Computed values

[PBEsol] Hf3ZrRh2 (P4mm), vanadium replacing Hf (next to 5 Hf, 4 Rh and 4 Zr), 1 in 12: density of states within about 0.4 eV of the Fermi level = 0.755 states/eV per atom
[HSE06] SrAg2InGa (Imm2), neutral Ga interstitial, 25-atom cell, from the pure elements (remark: doubtful: it includes the strain energy of another functional's geometry): formation energy = 0.8 eV